Relaxed structures from a DFT study of Ag substituting for Al at the coincidence interface of Al-terminated θ-CuAl2(001) with two sheets of graphene

They can include metastable forms and reference structures, such as a clean host or a free molecule. Learned potentials proposed many of the starting structures, and made any amorphous part.

A periodic cell (AgAl59C80Cu30), relaxed in r2SCAN+rVV10 with the first 58 atoms held:
170
Lattice="5.9905 5.9905 0 -11.981 5.9905 0 -0.4196 -0.4196 19.7198" pbc="T T T"
C -1.664 1.918 14.944
C -3.055 2.309 14.935
C 0.729 2.502 14.941
C -0.66 2.914 14.92
C -5.859 3.106 14.927
C -7.25 3.51 14.918
C -1.061 4.307 14.917
C -2.451 4.716 14.936
C -7.655 4.902 14.927
C -9.041 5.315 14.938
C -0.06 5.302 14.94
C -5.254 5.507 14.93
C 3.722 5.499 14.941
C 2.335 5.91 14.925
C -2.864 6.102 14.932
C -4.254 6.506 14.918
C -9.45 6.704 14.92
C -10.842 7.105 14.925
C 1.934 7.302 14.92
C -8.452 7.706 14.935
C 0.545 7.71 14.938
C -4.659 7.897 14.932
C -6.044 8.309 14.936
C -2.257 8.504 14.942
C -8.843 9.097 14.944
C -6.454 9.7 14.917
C -7.846 10.1 14.92
C -5.459 10.701 14.94
C -1.261 0.516 14.996
C 1.737 3.51 14.996
C -3.456 3.708 14.985
C -4.858 4.113 14.963
C 1.332 4.911 14.953
C -6.648 5.902 14.963
C -11.84 6.102 14.953
C -0.46 6.701 14.998
C -1.862 7.109 14.981
C -7.053 7.305 14.985
C -3.652 8.898 14.981
C -4.059 10.301 14.998
Cu -1.098 0.675 17.244
Cu 1.895 3.673 17.244
Cu -3.961 3.789 17.232
Cu -6.971 6.799 17.232
Cu -0.973 6.787 17.231
Cu -3.974 9.788 17.231
Al -3.086 1.701 18.49
Al -6.033 2.825 18.484
Al -0.11 2.755 18.494
Al -7.935 4.728 18.484
Al -1.942 4.727 18.487
Al 3.975 4.66 18.494
Al -10.982 5.792 18.486
Al -4.933 5.828 18.483
Al 1.022 5.769 18.486
Al -9.06 7.675 18.49
Al -3.03 7.73 18.478
Al -6.034 8.819 18.487
Al 1.433 2.11 1.11
Al -1.549 3.218 1.104
Al -5.625 5.135 1.089
Al 0.341 5.129 1.112
Al -8.633 6.23 1.093
Al -2.634 6.229 1.106
Al 3.325 6.211 1.106
Al -4.527 8.123 1.095
Al 1.455 8.129 1.105
Al -7.542 9.22 1.09
Al -1.533 9.226 1.108
Al -5.647 11.106 1.107
Cu -0.617 1.173 2.292
Cu -3.587 4.182 2.294
Cu 2.386 4.172 2.293
Cu -6.582 7.176 2.274
Cu -0.591 7.176 2.298
Cu -3.592 10.169 2.279
Al -2.634 2.148 3.49
Al -5.61 3.211 3.492
Al 0.347 3.211 3.471
Al -7.546 5.133 3.451
Al 4.424 5.137 3.487
Al -1.563 5.155 3.496
Al -10.553 6.212 3.477
Al -4.55 6.211 3.472
Al 1.431 6.214 3.488
Al -8.62 8.142 3.464
Al -2.627 8.141 3.478
Al -5.63 9.217 3.464
Cu -0.599 1.178 4.693
Cu -3.586 4.185 4.697
Cu 2.392 4.186 4.682
Cu -6.583 7.182 4.655
Cu -0.597 7.187 4.701
Cu -3.599 10.176 4.674
Al 1.46 2.145 5.79
Al -5.649 5.118 5.827
Al -8.63 6.247 5.765
Al 3.353 6.239 5.848
Al -4.526 8.134 5.814
Al -1.566 9.234 5.841
Al -4.55 2.153 5.881
Al -1.545 3.216 5.857
Al 0.329 5.133 5.858
Al -2.633 6.224 5.867
Al -7.561 9.2 5.864
Al -5.64 11.122 5.883
Cu 2.365 4.224 7.103
Cu -6.536 7.147 7.057
Cu -3.615 10.226 7.131
Cu -0.549 1.159 7.165
Cu -3.605 4.171 7.166
Cu -0.613 7.189 7.174
Al -10.23 6.526 8.02
Al -2.623 2.105 8.132
Al 0.387 3.216 8.139
Al -5.791 3.368 8.074
Al -1.483 5.046 8.102
Al 4.476 5.068 8.088
Al -4.499 6.268 8.086
Al 1.49 6.288 8.109
Al -2.7 8.155 8.107
Al -5.63 9.19 8.104
Al -7.615 5.259 8.164
Ag -8.361 8.355 8.482
C -1.131 0.615 11.629
C -2.523 1.018 11.627
C -0.128 1.618 11.628
C -2.928 2.412 11.617
C -4.322 2.817 11.618
C -0.532 3.011 11.625
C -1.925 3.416 11.619
C -7.122 3.611 11.636
C 1.864 3.611 11.636
C -8.514 4.014 11.629
C 0.471 4.015 11.629
C -4.726 4.21 11.628
C -6.119 4.613 11.638
C 2.867 4.614 11.634
C -2.33 4.808 11.615
C -3.723 5.213 11.623
C -8.919 5.407 11.623
C 0.067 5.408 11.622
C -10.312 5.812 11.619
C -1.326 5.812 11.616
C -6.522 6.006 11.632
C 2.464 6.006 11.627
C -7.915 6.41 11.625
C 1.071 6.411 11.617
C -4.127 6.605 11.629
C -5.519 7.009 11.626
C -10.717 7.205 11.627
C -1.73 7.205 11.626
C -3.123 7.609 11.631
C -8.32 7.804 11.623
C 0.666 7.805 11.618
C -9.714 8.209 11.632
C -0.727 8.209 11.627
C -5.924 8.403 11.62
C -7.316 8.808 11.625
C -3.527 9.002 11.628
C -4.92 9.406 11.617
C -7.721 10.2 11.631
C -5.325 10.8 11.62
C -6.717 11.204 11.627
Cu -1.043 0.732 19.616
Cu 1.949 3.73 19.618
Cu -3.996 3.766 19.609
Cu -6.995 6.763 19.601
Cu -1.006 6.765 19.613
Cu -3.998 9.755 19.604

A periodic cell (AgAl59C80Cu30), relaxed in r2SCAN+rVV10 with the first 58 atoms held:
170
Lattice="5.9905 5.9905 0 -11.981 5.9905 0 -0.4196 -0.4196 19.7198" pbc="T T T"
C -1.664 1.918 14.944
C -3.055 2.309 14.935
C 0.729 2.502 14.941
C -0.66 2.914 14.92
C -5.859 3.106 14.927
C -7.25 3.51 14.918
C -1.061 4.307 14.917
C -2.451 4.716 14.936
C -7.655 4.902 14.927
C -9.041 5.315 14.938
C -0.06 5.302 14.94
C -5.254 5.507 14.93
C 3.722 5.499 14.941
C 2.335 5.91 14.925
C -2.864 6.102 14.932
C -4.254 6.506 14.918
C -9.45 6.704 14.92
C -10.842 7.105 14.925
C 1.934 7.302 14.92
C -8.452 7.706 14.935
C 0.545 7.71 14.938
C -4.659 7.897 14.932
C -6.044 8.309 14.936
C -2.257 8.504 14.942
C -8.843 9.097 14.944
C -6.454 9.7 14.917
C -7.846 10.1 14.92
C -5.459 10.701 14.94
C -1.261 0.516 14.996
C 1.737 3.51 14.996
C -3.456 3.708 14.985
C -4.858 4.113 14.963
C 1.332 4.911 14.953
C -6.648 5.902 14.963
C -11.84 6.102 14.953
C -0.46 6.701 14.998
C -1.862 7.109 14.981
C -7.053 7.305 14.985
C -3.652 8.898 14.981
C -4.059 10.301 14.998
Cu -1.098 0.675 17.244
Cu 1.895 3.673 17.244
Cu -3.961 3.789 17.232
Cu -6.971 6.799 17.232
Cu -0.973 6.787 17.231
Cu -3.974 9.788 17.231
Al -3.086 1.701 18.49
Al -6.033 2.825 18.484
Al -0.11 2.755 18.494
Al -7.935 4.728 18.484
Al -1.942 4.727 18.487
Al 3.975 4.66 18.494
Al -10.982 5.792 18.486
Al -4.933 5.828 18.483
Al 1.022 5.769 18.486
Al -9.06 7.675 18.49
Al -3.03 7.73 18.478
Al -6.034 8.819 18.487
Al 1.436 2.107 1.105
Al -1.546 3.217 1.095
Al -5.634 5.139 1.09
Al 0.34 5.118 1.105
Al -8.629 6.227 1.103
Al -2.644 6.237 1.094
Al 3.336 6.196 1.113
Al -4.535 8.129 1.105
Al 1.467 8.113 1.101
Al -7.544 9.214 1.105
Al -1.539 9.23 1.109
Al -5.644 11.104 1.112
Cu -0.605 1.168 2.291
Cu -3.595 4.18 2.274
Cu 2.388 4.157 2.293
Cu -6.584 7.18 2.291
Cu -0.595 7.178 2.279
Cu -3.594 10.169 2.294
Al -2.627 2.144 3.466
Al -5.633 3.221 3.461
Al 0.344 3.217 3.476
Al -1.568 5.148 3.463
Al -7.56 5.152 3.485
Al 4.399 5.152 3.52
Al -10.55 6.201 3.476
Al -4.564 6.214 3.468
Al 1.428 6.192 3.473
Al -8.623 8.126 3.478
Al -2.638 8.142 3.47
Al -5.64 9.22 3.487
Cu -0.542 1.222 4.685
Cu 2.341 4.105 4.69
Cu -3.605 4.188 4.659
Cu -6.594 7.183 4.691
Cu -0.616 7.181 4.665
Cu -3.604 10.165 4.694
Al -4.588 2.168 5.829
Al -1.567 3.238 5.838
Al -5.654 5.13 5.83
Al 0.334 5.148 5.846
Al -2.656 6.226 5.813
Ag 3.239 6.318 5.768
Al -1.551 9.226 5.842
Al -5.664 11.14 5.844
Al 1.447 2.118 5.893
Al -8.634 6.212 5.854
Al -4.552 8.122 5.868
Al -7.573 9.234 5.855
Cu -3.611 4.166 7.103
Cu -6.581 7.18 7.149
Cu -0.594 7.187 7.117
Cu -3.599 10.145 7.15
Cu -0.56 1.239 7.168
Cu 2.336 4.126 7.179
Al 4.37 5.2 8.044
Al -2.674 2.104 8.107
Al -5.645 3.236 8.127
Al 0.18 3.389 8.086
Al -7.497 5.088 8.1
Al -10.509 6.206 8.128
Al -4.515 6.217 8.092
Al 1.476 6.244 8.112
Al -8.667 8.047 8.113
Al -2.674 8.06 8.082
Al -5.753 9.332 8.072
Al -1.653 5.224 8.163
C -1.262 0.509 11.623
C -0.259 1.513 11.618
C -3.059 2.305 11.617
C -4.453 2.711 11.619
C -0.663 2.905 11.616
C -2.056 3.309 11.614
C -7.253 3.505 11.632
C 1.733 3.505 11.62
C 0.34 3.909 11.617
C -4.857 4.104 11.627
C -6.25 4.508 11.634
C 2.737 4.508 11.62
C -2.461 4.702 11.613
C -3.854 5.107 11.621
C -9.05 5.301 11.613
C -0.064 5.301 11.617
C -10.443 5.706 11.609
C -1.457 5.706 11.613
C -6.654 5.9 11.624
C 2.333 5.9 11.62
C -8.047 6.304 11.614
C 0.939 6.305 11.614
C -4.258 6.5 11.624
C -5.65 6.904 11.619
C 3.336 6.903 11.624
C -10.848 7.1 11.615
C -1.862 7.1 11.626
C -3.254 7.503 11.629
C -8.452 7.698 11.612
C 0.534 7.698 11.619
C -9.845 8.103 11.618
C -0.858 8.103 11.626
C -6.055 8.296 11.611
C -7.448 8.701 11.612
C -3.658 8.896 11.623
C -5.051 9.3 11.612
C -2.655 9.899 11.623
C -7.852 10.094 11.618
C -5.456 10.693 11.614
C -6.848 11.097 11.62
Cu -1.041 0.73 19.615
Cu 1.951 3.728 19.617
Cu -4 3.766 19.603
Cu -6.997 6.764 19.607
Cu -1.005 6.765 19.609
Cu -3.998 9.756 19.611

A periodic cell (AgAl59C80Cu30), relaxed in r2SCAN+rVV10 with the first 58 atoms held:
170
Lattice="5.9905 5.9905 0 -11.981 5.9905 0 -0.4196 -0.4196 19.7198" pbc="T T T"
C -1.664 1.918 14.944
C -3.055 2.309 14.935
C 0.729 2.502 14.941
C -0.66 2.914 14.92
C -5.859 3.106 14.927
C -7.25 3.51 14.918
C -1.061 4.307 14.917
C -2.451 4.716 14.936
C -7.655 4.902 14.927
C -9.041 5.315 14.938
C -0.06 5.302 14.94
C -5.254 5.507 14.93
C 3.722 5.499 14.941
C 2.335 5.91 14.925
C -2.864 6.102 14.932
C -4.254 6.506 14.918
C -9.45 6.704 14.92
C -10.842 7.105 14.925
C 1.934 7.302 14.92
C -8.452 7.706 14.935
C 0.545 7.71 14.938
C -4.659 7.897 14.932
C -6.044 8.309 14.936
C -2.257 8.504 14.942
C -8.843 9.097 14.944
C -6.454 9.7 14.917
C -7.846 10.1 14.92
C -5.459 10.701 14.94
C -1.261 0.516 14.996
C 1.737 3.51 14.996
C -3.456 3.708 14.985
C -4.858 4.113 14.963
C 1.332 4.911 14.953
C -6.648 5.902 14.963
C -11.84 6.102 14.953
C -0.46 6.701 14.998
C -1.862 7.109 14.981
C -7.053 7.305 14.985
C -3.652 8.898 14.981
C -4.059 10.301 14.998
Cu -1.098 0.675 17.244
Cu 1.895 3.673 17.244
Cu -3.961 3.789 17.232
Cu -6.971 6.799 17.232
Cu -0.973 6.787 17.231
Cu -3.974 9.788 17.231
Al -3.086 1.701 18.49
Al -6.033 2.825 18.484
Al -0.11 2.755 18.494
Al -7.935 4.728 18.484
Al -1.942 4.727 18.487
Al 3.975 4.66 18.494
Al -10.982 5.792 18.486
Al -4.933 5.828 18.483
Al 1.022 5.769 18.486
Al -9.06 7.675 18.49
Al -3.03 7.73 18.478
Al -6.034 8.819 18.487
Al 1.429 2.118 1.119
Al -1.548 3.217 1.099
Al -5.631 5.136 1.085
Al 0.339 5.125 1.109
Al -8.632 6.234 1.095
Al -2.636 6.233 1.103
Al 3.324 6.21 1.11
Al -4.53 8.126 1.095
Al 1.454 8.128 1.107
Al -7.547 9.22 1.096
Al -1.533 9.227 1.103
Al -5.648 11.108 1.109
Cu -0.617 1.177 2.3
Cu -3.584 4.179 2.285
Cu 2.382 4.173 2.299
Cu -6.585 7.183 2.277
Cu -0.59 7.173 2.291
Cu -3.593 10.176 2.284
Al -2.637 2.15 3.486
Al -5.62 3.213 3.486
Al 0.35 3.214 3.497
Al -7.552 5.149 3.462
Al -1.562 5.15 3.494
Al 4.41 5.146 3.5
Al -10.556 6.217 3.474
Al -4.551 6.213 3.452
Al 1.427 6.213 3.487
Al -8.632 8.141 3.467
Al -2.631 8.136 3.458
Al -5.632 9.218 3.473
Cu -0.608 1.194 4.698
Cu -3.596 4.179 4.686
Cu 2.374 4.182 4.695
Cu -6.606 7.186 4.663
Cu -0.602 7.181 4.696
Cu -3.6 10.184 4.676
Al -5.655 5.147 5.763
Al -2.653 6.222 5.849
Al -4.534 8.112 5.821
Al -7.546 9.246 5.82
Al -1.563 9.235 5.78
Al -5.65 11.133 5.834
Al 1.458 2.119 5.857
Al -4.587 2.175 5.926
Al -1.564 3.245 5.86
Al 0.327 5.15 5.864
Al -8.61 6.198 5.877
Al 3.325 6.243 5.854
Cu -6.561 7.23 7.071
Cu -3.623 10.136 7.099
Cu -0.594 1.198 7.157
Cu -3.645 4.18 7.157
Cu 2.384 4.186 7.152
Cu -0.613 7.235 7.175
Al -5.991 3.59 8.011
Al -2.679 2.106 8.117
Al 0.272 3.312 8.097
Al 4.485 5.091 8.099
Al -1.583 5.159 8.139
Al -10.511 6.233 8.096
Al -4.597 6.22 8.133
Al 1.469 6.262 8.123
Al -8.644 8.122 8.087
Al -2.732 8.078 8.095
Al -5.644 9.232 8.118
Ag -7.825 5.461 8.512
C -1.232 0.537 11.627
C -0.229 1.54 11.623
C -3.03 2.333 11.617
C -4.423 2.738 11.618
C -0.634 2.932 11.621
C -2.026 3.337 11.616
C -7.223 3.531 11.638
C 1.763 3.532 11.626
C 0.37 3.936 11.622
C -4.827 4.13 11.628
C -6.219 4.534 11.64
C 2.766 4.535 11.624
C -2.431 4.729 11.614
C -3.824 5.134 11.623
C -9.02 5.328 11.623
C -0.034 5.329 11.619
C -10.414 5.733 11.618
C -1.427 5.733 11.614
C -6.623 5.927 11.632
C 2.363 5.928 11.622
C -8.017 6.332 11.622
C 0.969 6.332 11.614
C -4.228 6.527 11.627
C -5.62 6.931 11.625
C 3.366 6.93 11.625
C -10.818 7.127 11.621
C -1.831 7.127 11.626
C -3.224 7.53 11.632
C -8.422 7.726 11.621
C 0.564 7.726 11.617
C -9.815 8.13 11.624
C -0.828 8.13 11.627
C -6.025 8.324 11.615
C -7.418 8.729 11.618
C -3.628 8.923 11.628
C -5.021 9.328 11.615
C -2.625 9.925 11.632
C -7.822 10.121 11.622
C -5.426 10.721 11.62
C -6.819 11.125 11.624
Cu -1.042 0.732 19.621
Cu 1.949 3.732 19.62
Cu -3.997 3.766 19.606
Cu -6.996 6.765 19.601
Cu -1.004 6.764 19.609
Cu -3.998 9.758 19.608

A periodic cell (Al60C80Cu30), relaxed in r2SCAN+rVV10 with the first 58 atoms held:
170
Lattice="5.9905 5.9905 0 -11.981 5.9905 0 -0.4196 -0.4196 19.7198" pbc="T T T"
C -1.664 1.918 14.944
C -3.055 2.309 14.935
C 0.729 2.502 14.941
C -0.66 2.914 14.92
C -5.859 3.106 14.927
C -7.25 3.51 14.918
C -1.061 4.307 14.917
C -2.451 4.716 14.936
C -7.655 4.902 14.927
C -9.041 5.315 14.938
C -0.06 5.302 14.94
C -5.254 5.507 14.93
C 3.722 5.499 14.941
C 2.335 5.91 14.925
C -2.864 6.102 14.932
C -4.254 6.506 14.918
C -9.45 6.704 14.92
C -10.842 7.105 14.925
C 1.934 7.302 14.92
C -8.452 7.706 14.935
C 0.545 7.71 14.938
C -4.659 7.897 14.932
C -6.044 8.309 14.936
C -2.257 8.504 14.942
C -8.843 9.097 14.944
C -6.454 9.7 14.917
C -7.846 10.1 14.92
C -5.459 10.701 14.94
C -1.261 0.516 14.996
C 1.737 3.51 14.996
C -3.456 3.708 14.985
C -4.858 4.113 14.963
C 1.332 4.911 14.953
C -6.648 5.902 14.963
C -11.84 6.102 14.953
C -0.46 6.701 14.998
C -1.862 7.109 14.981
C -7.053 7.305 14.985
C -3.652 8.898 14.981
C -4.059 10.301 14.998
Cu -1.098 0.675 17.244
Cu 1.895 3.673 17.244
Cu -3.961 3.789 17.232
Cu -6.971 6.799 17.232
Cu -0.973 6.787 17.231
Cu -3.974 9.788 17.231
Al -3.086 1.701 18.49
Al -6.033 2.825 18.484
Al -0.11 2.755 18.494
Al -7.935 4.728 18.484
Al -1.942 4.727 18.487
Al 3.975 4.66 18.494
Al -10.982 5.792 18.486
Al -4.933 5.828 18.483
Al 1.022 5.769 18.486
Al -9.06 7.675 18.49
Al -3.03 7.73 18.478
Al -6.034 8.819 18.487
Al 1.436 2.109 1.112
Al -1.545 3.214 1.1
Al -5.63 5.134 1.087
Al 0.343 5.12 1.109
Al -8.628 6.228 1.1
Al -2.636 6.23 1.1
Al 3.33 6.204 1.113
Al -4.53 8.126 1.1
Al 1.46 8.123 1.099
Al -7.543 9.212 1.1
Al -1.532 9.226 1.106
Al -5.643 11.105 1.11
Cu -0.607 1.169 2.3
Cu -3.586 4.177 2.283
Cu 2.39 4.161 2.301
Cu -6.582 7.174 2.285
Cu -0.589 7.172 2.287
Cu -3.588 10.171 2.289
Al -2.629 2.14 3.477
Al -5.619 3.212 3.47
Al 0.364 3.198 3.492
Al -7.548 5.142 3.473
Al -1.553 5.138 3.471
Al 4.422 5.133 3.491
Al -10.549 6.204 3.48
Al -4.552 6.207 3.464
Al 1.437 6.2 3.478
Al -8.619 8.131 3.479
Al -2.624 8.136 3.467
Al -5.622 9.204 3.474
Cu -0.598 1.173 4.7
Cu -3.588 4.175 4.676
Cu 2.396 4.17 4.701
Cu -6.584 7.17 4.68
Cu -0.596 7.17 4.68
Cu -3.588 10.163 4.684
Al -4.534 2.123 5.834
Al -1.54 3.226 5.845
Al -5.642 5.118 5.829
Al 0.346 5.124 5.849
Al -8.636 6.224 5.842
Al -2.645 6.222 5.833
Al -4.537 8.115 5.836
Al -7.53 9.215 5.849
Al -1.536 9.217 5.839
Al 1.448 2.126 5.865
Al 3.348 6.216 5.866
Al -5.637 11.108 5.851
Cu -3.592 4.174 7.118
Cu -6.586 7.165 7.127
Cu -0.599 7.172 7.126
Cu -3.584 10.161 7.131
Cu -0.595 1.179 7.16
Cu 2.4 4.175 7.16
Al -2.683 2.108 8.098
Al -5.652 3.244 8.092
Al 0.295 3.284 8.096
Al -7.493 5.086 8.085
Al -1.544 5.122 8.107
Al 4.506 5.065 8.098
Al -10.49 6.239 8.105
Al -4.516 6.237 8.084
Al 1.472 6.26 8.1
Al -8.658 8.081 8.102
Al -2.683 8.077 8.078
Al -5.638 9.216 8.11
C -1.222 0.652 11.619
C -2.615 1.055 11.617
C 1.173 1.252 11.614
C -0.219 1.655 11.618
C 2.176 2.255 11.616
C -3.019 2.448 11.609
C -4.413 2.853 11.609
C -0.623 3.048 11.616
C -2.016 3.452 11.611
C -7.213 3.647 11.625
C 1.773 3.647 11.62
C -8.605 4.051 11.618
C 0.38 4.051 11.618
C -4.817 4.246 11.618
C 4.169 4.246 11.614
C -6.21 4.65 11.627
C 2.776 4.65 11.617
C -2.421 4.845 11.607
C -3.814 5.25 11.614
C 5.172 5.25 11.615
C -9.009 5.444 11.61
C -0.024 5.444 11.612
C -10.403 5.849 11.606
C -1.417 5.849 11.607
C -6.614 6.043 11.619
C 2.373 6.042 11.615
C -8.007 6.447 11.61
C 0.979 6.447 11.607
C -4.218 6.642 11.619
C -5.61 7.046 11.615
C -1.822 7.242 11.617
C -3.214 7.646 11.623
C -8.411 7.84 11.608
C 0.574 7.841 11.608
C -0.818 8.245 11.617
C -6.015 8.439 11.607
C -7.408 8.844 11.609
C -3.618 9.038 11.618
C -5.011 9.443 11.607
C -5.416 10.836 11.611
Cu -1.041 0.731 19.621
Cu 1.951 3.729 19.622
Cu -3.997 3.766 19.605
Cu -6.994 6.763 19.605
Cu -1.004 6.763 19.61
Cu -3.997 9.755 19.61

A slab (AgAl59C80Cu30), relaxed in r2SCAN+rVV10 with the first 58 atoms held:
170
Lattice="5.9905 5.9905 0 -11.981 5.9905 0 0 0 29.23" pbc="T T F"
C -1.664 1.918 9.841
C -3.055 2.309 9.832
C 0.729 2.502 9.838
C -0.66 2.914 9.816
C -5.859 3.106 9.823
C -1.061 4.307 9.814
C -2.451 4.716 9.832
C -7.655 4.902 9.823
C 1.332 4.911 9.85
C -9.041 5.315 9.835
C -0.06 5.302 9.836
C -5.254 5.507 9.826
C 3.722 5.499 9.838
C 2.335 5.91 9.822
C -11.84 6.102 9.85
C -2.864 6.102 9.829
C -4.254 6.506 9.815
C -9.45 6.704 9.817
C -10.842 7.105 9.822
C 1.934 7.302 9.817
C -8.452 7.706 9.832
C 0.545 7.71 9.835
C -4.659 7.897 9.829
C -6.044 8.309 9.832
C -2.257 8.504 9.838
C -8.843 9.097 9.841
C -1.26 9.5 9.814
C -6.454 9.7 9.814
C -7.846 10.1 9.816
C -5.459 10.701 9.836
C 1.737 3.51 9.893
C -3.456 3.708 9.882
C -4.858 4.113 9.86
C -6.648 5.902 9.86
C 4.729 6.506 9.893
C -0.46 6.701 9.895
C -1.862 7.109 9.878
C -7.053 7.305 9.882
C -3.652 8.898 9.878
C -4.059 10.301 9.895
Cu -1.098 0.675 12.141
Cu 1.895 3.673 12.141
Cu -3.961 3.789 12.129
Cu -6.971 6.799 12.129
Cu -0.973 6.787 12.128
Cu -3.974 9.788 12.128
Al -3.086 1.701 13.387
Al -0.11 2.755 13.391
Al -7.935 4.728 13.38
Al -1.942 4.727 13.384
Al 3.975 4.66 13.391
Al -10.982 5.792 13.383
Al -4.933 5.828 13.38
Al 1.022 5.769 13.383
Al -9.06 7.675 13.387
Al -3.03 7.73 13.375
Al -6.034 8.819 13.384
Al -0.043 8.815 13.38
C 1.077 1.211 6.484
C -0.316 1.615 6.484
C 2.08 2.213 6.485
C -3.116 2.409 6.484
C -4.509 2.813 6.484
C -0.72 3.008 6.483
C -2.113 3.412 6.483
C 1.676 3.607 6.486
C 0.283 4.011 6.484
C -4.913 4.206 6.485
C 4.073 4.206 6.484
C -6.307 4.61 6.484
C 2.679 4.61 6.484
C -2.517 4.805 6.484
C -3.91 5.209 6.484
C 5.075 5.209 6.485
C -9.106 5.404 6.484
C -0.121 5.404 6.485
C -10.5 5.808 6.483
C -1.514 5.808 6.485
C -6.71 6.003 6.485
C 2.276 6.003 6.483
C -8.104 6.407 6.484
C 0.882 6.407 6.484
C -4.314 6.602 6.484
C 4.672 6.602 6.486
C -5.707 7.006 6.484
C 3.278 7.006 6.484
C -1.918 7.201 6.486
C -3.311 7.605 6.486
C -8.507 7.801 6.484
C 0.478 7.8 6.484
C -0.915 8.204 6.484
C -6.111 8.399 6.484
C -7.505 8.803 6.483
C -3.715 8.998 6.486
C -5.108 9.402 6.485
C -1.319 9.598 6.484
C -2.712 10.001 6.485
C -5.512 10.796 6.484
Cu -1.04 0.73 14.519
Cu 1.95 3.73 14.521
Cu -3.998 3.766 14.5
Cu -6.995 6.763 14.5
Cu -1.005 6.763 14.503
Cu -3.997 9.756 14.504
Al 1.012 1.692 15.725
Al -1.967 2.79 15.706
Al -6.053 4.71 15.69
Al -0.077 4.7 15.719
Al -9.05 5.809 15.705
Al -3.057 5.812 15.707
Al 2.912 5.781 15.722
Al -4.95 7.706 15.706
Al 1.039 7.7 15.703
Al -7.968 8.789 15.706
Al -1.952 8.806 15.715
Al -6.065 10.685 15.715
Cu -1.028 0.748 16.923
Cu 1.968 3.741 16.924
Cu -4.008 3.755 16.896
Cu -7.005 6.754 16.897
Cu -1.007 6.753 16.899
Cu -4.007 9.752 16.901
Al -3.049 1.718 18.096
Al -0.055 2.77 18.123
Al -7.968 4.716 18.09
Al -1.972 4.719 18.079
Al 3.992 4.716 18.123
Al -10.975 5.78 18.103
Al -4.981 5.778 18.082
Al 1.012 5.779 18.102
Al -9.041 7.712 18.1
Al -3.047 7.714 18.093
Al -6.043 8.79 18.079
Al -0.056 8.783 18.086
Cu -1.023 0.745 19.329
Cu -4.017 3.744 19.279
Cu 1.966 3.746 19.33
Cu -7.013 6.745 19.283
Cu -1.024 6.753 19.295
Cu -4.006 9.739 19.299
Al -3.083 5.789 20.414
Al -4.967 7.678 20.412
Al 1.008 1.713 20.519
Al -1.952 2.806 20.465
Al -6.036 4.728 20.49
Al -0.085 4.722 20.475
Al -9.069 5.792 20.457
Al 2.93 5.776 20.516
Al 1.018 7.677 20.453
Al -7.953 8.801 20.471
Al -1.962 8.794 20.499
Al -6.043 10.679 20.475
Cu -3.985 3.696 21.681
Cu -7.057 6.773 21.692
Cu -1.065 6.772 21.749
Cu -1.01 0.754 21.799
Cu 1.971 3.759 21.8
Cu -3.985 9.697 21.751
Al -3.12 1.654 22.713
Al -0.216 2.959 22.7
Al 4.17 4.568 22.703
Al -7.916 4.7 22.716
Al -10.908 5.762 22.744
Al 0.991 5.833 22.745
Al -3.309 7.458 22.67
Al -9.104 7.649 22.719
Al -0.067 8.825 22.714
Al -2.112 4.798 22.813
Al -5.974 8.665 22.803
Ag -5.135 5.607 23.049
